crystal & case & theory & remark & result \\
\hline
zinc-blende Ga$_{0.75}$Sc$_{0.25}$N with charge-compensating vacancies on 4.17% of the cation sublattice and 4.17% of the N sublattice & stress-free, one quasi-random Ga34Sc12N46 cell & DFT-PBEsol & the same calculation in HSE06 missed its lab check & calculated E$_{g}$ (counting any defect levels) 0.9 eV \\
180° ferroelectric domain wall lying in the (31-40) plane of wurtzite BN & an IDB* with a kink every 3½ cells, whose step moves those kinks, at -4% biaxial strain across the polar axis & r2SCAN+rVV10 & not checked against measurements; small changes of the gap are unreliable & calculated E$_{g}$ (of a single domain, on the supercell's k-mesh) 5.4 eV; calculated E$_{g}$ (with the walls, on the supercell's k-mesh) 5.3 eV; VBM energy measured from the VBM of a single domain -0.02 eV; CBM relative to the single-domain CBM -0.05 eV \\
P21/c HfO$_{2}$ with 3.12% of the cations replaced by Ca, charge-balanced by O vacancies at 1.56% site concentration & clamped to the polar phase's (111) plane at +2% biaxial strain, in its own lowest orientation, one quasi-random Hf31CaO63 cell & HSE06 on r2SCAN+rVV10 geometries & not checked against measurements & calculated E$_{g}$ (counting any defect levels) 5.3 eV \\
polar orthorhombic (Pca21) ZrO2 with Si on 3.12% of the cation sites and uncompensated vacancies on 1.56% of the O sites & stress-free, one quasi-random Zr31SiO63 cell, uniform polarization reversal with oxygen crossing the cation planes, through Pbcm & HSE06 on r2SCAN+rVV10 geometries & - & calculated E$_{g}$ (at the transition state) 1.9 eV \\
polar orthorhombic (Pca21) ZrO2 with Sc on 6.25% of the cation sites and compensating vacancies on 1.56% of the O sites & (001) film at -3% biaxial strain, one quasi-random Zr30Sc2O63 cell & HSE06 on r2SCAN+rVV10 geometries & not checked against measurements & calculated E$_{g}$ (counting any defect levels) 4.9 eV \\
Hf$_{0.5}$Zr$_{0.5}$O$_{2}$:C (6.25 cat%) in the monoclinic P21/c phase & stress-free, one quasi-random Hf15Zr15C2O64 cell & DFT-HSE06 & not checked against measurements & calculated E$_{g}$ (counting any defect levels) 5.6 eV \\
TiO$_{2}$ in the rutile structure & (111) film at +3% biaxial strain, space group Cc & DD-PBE0 on r2SCAN+rVV10 geometries & not checked against measurements & calculated E$_{g}$ 3.2 eV \\
tetragonal polymorph of ZrO$_{2}$ (P42/nmc) with 3.12% of its cation sites taken by La and 3.12% by Ta & stress-free, one quasi-random Zr30LaTaO64 cell & DFT-HSE06 & not checked against measurements & calculated E$_{g}$ (counting any defect levels) 5.6 eV \\